DFT results

* Zr₄NiGa (I422, #97), neutral Ni-on-Zr antisite defect (NiZr), supercell of 24 atoms: r2SCAN+rVV10 density of states within about 0.4 eV of the Fermi level 1.021 states/eV per atom
* Hf₆CoGa₂ (P6̄2m, #189), Mo-on-Hf substitution (MoHf) (13-fold site), 16.7% Mo doping: WC density of states within about 0.4 eV of the Fermi level 0.959 states/eV per atom
* Ti₂Ta₂Ge₃Si₅ (C2, #5), As-on-Si substitution (AsSi) (next to 4 Ge, 5 Si, 3 Ta and 2 Ti), 1 out of 10: hybrid DFT (HSE06) density of states within about 0.4 eV of the Fermi level 0.274 states/eV per atom
* NbCo3Ni3Al (Amm2), Sn substituting for Al, 1 in 4: r2SCAN+rVV10 density of states within about 0.4 eV of the Fermi level 0.710 states/eV per atom, spin polarisation near the Fermi level -42.68 %, net spin moment of the cell 15 μB, largest spin moment on one atom 1.440 μB
* Ta₂W₂S₇Te (P3m1, #156), Bi-on-S substitution (BiS) (site 5 of 7), 1 out of 21: r2SCAN+D3(BJ) density of states within about 0.4 eV of the Fermi level 0.296 states/eV per atom
* CrTiVSe4 (P1), neutral Se vacancy (next to 1 Cr, 2 Ti and 1 V), 35-atom cell: TASK density of states within about 0.4 eV of the Fermi level 0.403 states/eV per atom, spin polarisation near the Fermi level 99.93 %, net spin moment of the cell 37 μB, largest spin moment on one atom 3.892 μB
* SrNi3Si2 (P63/mmc), neutral Ni-on-Si antisite, 36-atom cell: DFT (r2SCAN) density of states within about 0.4 eV of the Fermi level 0.497 states/eV per atom
* InGaNAs (Cm), neutral Ga-on-In antisite (next to 1 As and 3 N), 32-atom cell: DFT-PBEsol density of states within about 0.4 eV of the Fermi level 0.155 states/eV per atom